Computed values

r2SCAN run on SrNbP2O8 (space group C2/m) (remark: without LO-TO splitting) finished: highest Γ-point phonon frequency = 1198 cm-1